Calculated properties

Compound; Symmetry; System; Functional; Remark; Result
atomic H adsorbed on bare diamond(100), with symmetric dimers (2×1); -; areal density of adsorbates: 0.99 nm⁻²; r2SCAN+rVV10; this method missed its lab check; "adsorption energy E_ads (negative = exothermic) -4.24 eV; binding energy relative to ½ H₂ (negative = more stable than ½ H₂) -1.91 eV"
gas-phase protolysis Ir(C2H4)2Cp + HCOOH → Ir(C2H4)2(HCOO) + CpH; -; -; ωB97X-D3(BJ); -; "molar reaction entropy ΔrS at T = 298 K and p = 1 bar 6.2 J/(mol K); change in zero-point energy on reaction -4.3 kJ mol⁻¹"
5-layer stack of BN in Ab Ba Ac Cb Bc stacking; -; stacking notation starts at the bottom, capitals mark anions; r2SCAN+rVV10; -; lattice parameter fixed to that of the isolated monolayer 2.498 angstrom
an extra Sn atom in hydrogenated amorphous silicon nitride (SiN:H) with 20% H; -; charge 0, mean over cells; HSE06 on r2SCAN geometries; "not checked against measurements; the glass is a bond-switching model; a lower path may be missing; the guest binds to a flaw of the glass in some cells"; migration barrier over 10 Å from the lowest-energy site 3.06 eV
amorphous In-Ga-Zn oxide (In:Ga:Zn = 2:1:1); -; "Ga atom (neighbours O at 1.83, 1.87, 1.87 and 1.92 Å; nearest metal In at 2.94 Å; 2.84 Å from the defect) at an O vacancy holding two H (charge +1; as two H on metals; the missing O was bonded to 1 In, 1 Ga and 1 Zn; nearest metals Zn at 1.7 Å, Ga at 2.0 Å, In at 2.3 Å, Ga at 2.8 Å and Zn at 3.6 Å)"; r2SCAN meta-GGA; "a learned potential made the glass; the structure isn't a minimum in HSE06; this method's Ga and In couplings were 30 to 70% too small in two measured radicals; the isotropic part lacks core polarization; this form is never the stable one in HSE06"; "⁶⁹Ga Fermi-contact hyperfine constant -28.2 MHz; ⁶⁹Ga hyperfine tensor eigenvalue closest to zero -27.6 MHz; intermediate-magnitude principal value of the ⁶⁹Ga hyperfine tensor -28.1 MHz; principal ⁶⁹Ga hyperfine coupling constant of largest magnitude -28.8 MHz"
otherwise H-passivated Si(001)-2×1 surface with rebonded SB steps; -; "reaction Ge2H6(g) → GeH3* + GeH3* (dissociative adsorption; GeH3 goes to the Ge atom and GeH3 to the Si atom) at two neighbouring rebonded atoms at a step's foot (bare Si and bare Ge), 4.73 nm² supercell"; HSE06-D3(BJ)//r2SCAN+rVV10; not checked against measurements; "binding energy before reaction (negative if bound) -0.81 eV; energy of reaction from isolated reactants to product, at the best site identified -2.79 eV"
wurtzite ZnO doped with 25% Be on the cation sites; -; (0001) thin film under -1% biaxial strain, one quasirandom Zn₃₆Be₁₂O₄₈ supercell; r2SCAN meta-GGA; the same calculation in r2SCAN+rVV10 missed its lab check; "ordinary component of the high-frequency dielectric tensor, E ⊥ c 3.83; electronic contribution-only relative permittivity ε∞,33, 3 ∥ c 3.94"
Nb₄N₃; I4/mmm; Ru substituting for Nb, lowest-energy inequivalent site; RPBE on r2SCAN geometries; not checked against measurements; dissolution energy of Ru with elemental bulk Ru and Nb as reference states 2.24 eV
W(NtBu)2(NMe2)2 adsorbed on Ru(0001), with a full layer of H in fcc hollows; -; molecular adsorbate, areal density 0.63 nm⁻²; r2SCAN+rVV10; -; "net Bader charge of the adsorbate 0.08 e; ΔΦ -0.58 eV"
tetragonal (P42/nmc) Hf0.5Zr0.5O2 with Sc on 12.5% of the cation sites and Ta on 12.5% of the cation sites; -; stress-free, one quasi-random Hf12Zr12Sc4Ta4O64 cell; DFT (PBEsol); "the same calculation in r2SCAN+rVV10 missed its lab check; the tetragonal cell is distorted, and is tetragonal only on average"; "mean static relative permittivity at constant strain 51.4; smallest principal component of the clamped static dielectric tensor 21.3; intermediate principal value of the clamped static dielectric tensor 53.3; largest principal static dielectric constant at fixed strain 79.6"
chlorine interstitial (Cl_i) in amorphous InGaZnO₄; -; at a site where it rests at charge -1 as a chloride ion, with Cl bonded to Ga at 2.50 Å, In at 2.66 Å, Zn at 2.77 Å, In at 2.96 Å, Fermi level at the conduction band minimum, against ½Cl2; r2SCAN meta-GGA; "a learned potential made the glass; not checked against measurements; one site in one model"; energy required to form the defect in charge state -1 -0.85 eV
H/Ge(110); -; "reaction AsH3(g) + H* → AsH2* + H2(g) (exchange with a surface group; the two bonds swap partners) at a surface Ge atom, 1.36 nm² supercell"; HSE06-D3(BJ)//r2SCAN+rVV10; not checked against measurements; "binding energy before reaction (negative if bound) -0.22 eV; net reaction energy including product desorption, from separated reactants to separated products -0.60 eV; energy of reaction from isolated reactants to adsorbed products, before any product desorbs -0.66 eV; desorption energy of the gaseous product 0.06 eV"
unsupported (110) nanosheet comprising 6 cationic layers of t-ZrO₂ (P42/nmc); -; reference cell for hkl: 3.6 × 3.6 × 5.2 Å, adsorbate loading per face: 2 H₂O per 26 Å²; LDA on r2SCAN+rVV10 geometries; the same calculation in r2SCAN+rVV10 missed its lab check; "surface energy per unit area (mean of both faces, relative to the crystal and free H2O at 0 K) -0.63 J/m^2; [E(slab + n H₂O) − E(bare slab) − n E(H₂O)]/n -2.295 eV"
ionizing electron–C₃F₃ collision producing CF₂C + CF⁺ + 2e in the gas phase; -; parent molecule: trifluoropropargyl radical; r2SCAN-D4//ωB97X-D3(BJ); not checked against measurements; thermodynamic threshold energy at 0 K 15.30 eV
hydroxylated monoclinic HfO2(001), with 7.6 bridging OH per nm²; -; reaction O-H* + Hf(NEtMe)4 → O-Hf(NEtMe)3* + HNEtMe (first ligand exchange), 1.06 nm² cell; r2SCAN+rVV10; crowded by its periodic images; ZPE correction to the adsorption energy of the unreacted adsorbed state -0.01 eV
Ruddlesden-Popper Sr3Ti2O7 with 2 Pb for Sr in 2 formula units; -; lowest arrangement found, stress-free, space group P-1, the ideal Ruddlesden-Popper cell's axes a ≤ b; r2SCAN+rVV10; not checked against measurements; "lattice constant a 3.885 angstrom; unit cell parameter b 3.923 angstrom; cell parameter along the c axis 20.496 angstrom; formula-unit volume 156.07 Å^3; average cation–anion–cation bond angle between linked octahedra 172.4 °; maximum deviation of the cell angles from 90° 2.2 °"
Mg+Si co-substituted GaN in the zinc blende structure (cation site fractions: Mg 25%, Si 25%); -; 0 GPa, Ga₂₄Mg₁₂Si₁₂N₄₈ quasirandom supercell, single configuration; HSE06 on r2SCAN+rVV10 geometries; not checked against measurements; "highest occupied level relative to that of the wurtzite phase, aligned at the anions 0.02 eV; CBM offset from the wurtzite phase with alignment at the anions -0.10 eV"
wurtzite aluminum nitride; -; complex formed by a missing N atom and Li substituting for Al, lowest-energy configuration for each charge state; HSE06 hybrid DFT; not checked against measurements; "(+/0) donor level above the valence band 1.88 eV; pressure coefficient of the (+1/0) charge transition level with respect to the valence band edge -25 meV/GPa; pressure coefficient of the energy separation from the (+1/0) level up to the CBM 69 meV/GPa"
TaH2(NH2)Cp2 adsorbed on N-terminated ε-TaN(10-11); -; -; r2SCAN+rVV10//rev-vdW-DF2; the same calculation in rev-vdW-DF2 missed its lab check; formation energy w.r.t. Ta(s) + CH₄(g) + NH₃(g) + H₂(g) 7.22 eV
amorphous Ga-Zn-O with Ga:Zn = 1:2; -; "Zn atom (bonded to 4 O; 3.27 Å from the defect) at interstitial H (charge +1; as a hydroxyl; nearest metals Zn at 2.5 Å, Zn at 2.5 Å, Zn at 2.7 Å, Zn at 2.9 Å and Zn at 3.2 Å)"; LAK on r2SCAN geometries; "such values missed their lab check; a learned potential made the glass; includes a lasting rearrangement of the glass"; C_Q (e²qQ/h) of ⁶⁷Zn -32.5 MHz
Pb2ZrTiO6; R3m; Ta on Zr's site, with the pure elements as reservoirs; HSE06 hybrid DFT; "a hybrid suits this metal reservoir poorly; not checked against measurements"; "formation energy for EF in the middle of the band gap 0.72 eV; favored charge state for the Fermi level at the gap center 1 e; formation energy (charge +1, Fermi level at VBM) -1.24 eV"
ferroelectric Pca2_1 Hf₀.₅Zr₀.₅O₂(001) film sandwiched between Mo(110) electrodes under short-circuit conditions; -; 8 cation planes thick, ordered alloy, bcc Mo strained to fit the film, abrupt single-domain model, polarization counted from cubic fluorite, with 1 O added for each outermost cation at its top interface, polarized toward the top interface, at the interface that the polarization points toward; r2SCAN+rVV10; not checked against measurements; "interface distance d from the film's terminal cations to the electrode's first atomic layer 2.73 angstrom; rumpling of the electrode's first atomic plane 0.53 angstrom; net Bader charge on the half of the electrode adjacent to the interface 6.96 e/nm²; mean QTAIM charge of the outermost O atoms in the film -1.23 e; Δz_max of the film's O beyond its outermost cations 1.33 angstrom"
O-deficient site (V_O) with added Cl close to the a-HfO₂/a-In₂O₃ interface; -; 1.0 Å from interface 1 on the amorphous HfO₂ side; TASK; "one site in one model; shallow levels aren't counted; includes a wider rearrangement of the stack"; "q(EF = E_VBM), a-In₂O₃ 3 e; stable charge state with the Fermi level at the conduction band minimum of a-In₂O₃ 1 e"
MoPt₂; Immm; relaxed using the r2SCAN functional, a the shortest axis and c the longest; r2SCAN meta-GGA; the lattice has imaginary phonons at 295 K in one or more functionals; average carrier speed at the Fermi level 6.33 ×10⁵ m/s
polar orthorhombic (Pca21) ZrO₂ with Y on 12.5% of the cation sites and F on 6.25% of the anion sites; -; stress-free, one SQS (Zr₂₈Y₄O₆₀F₄), homogeneous switching, polar layers become spacers and spacers become polar; DFT-LDA; not checked against measurements; "energy barrier to polarisation reversal, ΔEb 79.7 meV per formula unit; relative energy of the reversed state (initial state = 0, dopants not redistributed) 67.7 meV per formula unit; c-axis spontaneous polarization, half the polarization change on switching 50.9 μC cm⁻²"
bare TiN(100) slab; -; "reaction [C4H10O3Si]H* + Ru(EtCp)2 → [C4H10O3Si]Ru(EtCp)* + EtCpH (Ru(EtCp)2 = bis(ethylcyclopentadienyl)ruthenium) at a full inhibitor layer of butyltrihydroxysilane (bound by Si(nBu)(OH)3 → SiC4H11O3* + ½ H2; 5.6 per nm²), less one molecule per cell,, 1.78 nm² supercell, gas pressure 10 Pa"; transition-state theory on optB88-vdW//r2SCAN+rVV10; "not checked against measurements; from a constrained structure, not a true saddle; the final products' energy is unknown; with estimated vibrations"; "log10(r_net / s⁻¹) per site at 150 °C, competing reactions neglected -62.3; log10(r_net / s⁻¹) per site at 250 °C, competing reactions neglected -50.6; log10(r_net / s⁻¹) per site at 350 °C, competing reactions neglected -42.6"
CH₃C(C)CH* → CH₃CC* + CH* on Ni(111); -; -; rev-vdW-DF2; not checked against measurements; surface reaction energy ΔE, each adsorbate in its own cell 0.00 eV
OH-terminated amorphous Al₂O₃ (7.2 OH nm⁻²); -; "reaction [C2H3O2]* + Mo(cht)(CO)3 → [C2H3O2]Mo(cht)(CO)2* + CO (Mo(cht)(CO)3 = tricarbonyl(cycloheptatriene)molybdenum) at a full inhibitor layer of acetic acid (bound by AcOH + OH* → C2H3O2* + H2O; 5.4 per nm²), less one molecule per cell,, surface cell area 1.11 nm²"; r2SCAN+rVV10; "not checked against measurements; one patch of a glass that a learned potential made; the reference layer relaxed to a lower form; the slab has a lower form"; "final-state energy with products adsorbed, relative to reactants at infinite separation 0.37 eV; net reaction energy with reactants and products at infinite separation 0.67 eV"
amorphous Ga-Zn oxide (Ga:Zn = 1:1); -; "Ga atom (neighbours O at 1.83, 1.83 and 1.84 Å; H at 1.63 Å; nearest metal Ga at 2.79 Å; 1.63 Å from the defect) at an O vacancy holding one H (charge +1; as H on metal; the missing O was bonded to 2 Ga and 2 Zn; nearest metals Ga at 1.8 Å, Zn at 2.0 Å, Ga at 2.5 Å, Zn at 2.7 Å and Zn at 2.9 Å)"; r2SCAN ΔSCF; "not checked against measurements; a learned potential made the glass; without the cell's charged background, about 0.2 eV higher per unit of positive charge"; Ga 2p chemical shift in binding energy, referenced to the average of all Ga sites in the defect-free film 0.03 eV
gas-phase reaction SiH3N(CH3)2 → HN(CH3)2 + SiH2; -; -; PBE0-D3(BJ); -; "ν‡ (magnitude of the imaginary frequency) 1540 cm⁻¹; d(Si–N) at the transition state for the bond being cleaved 1.879 angstrom; d(Si–H) at the transition state for the bond being cleaved 1.606 angstrom; N–H distance in the transition state, forming bond 1.404 angstrom"
gas-phase dissociation Co(EtCp)H → Co(EtCp) + H; -; -; PBE0-D3(BJ)//ωB97X-D3(BJ); not checked against measurements; bond cleavage energy at 0 K 3.00 eV
surface reaction cyclo[CH(SiCl₃)CHCHCHCH]* → (C5H5)* + SiCl₃* over the Si-terminated (110) plane of Mo₃Si; -; -; optB88-vdW//rev-vdW-DF2; the same calculation in rev-vdW-DF2 missed its lab check; "forward barrier Ea,fwd, referenced to the adsorbed reactant 0.50 eV; Ea,app (from the gas-phase reactant) -0.39 eV"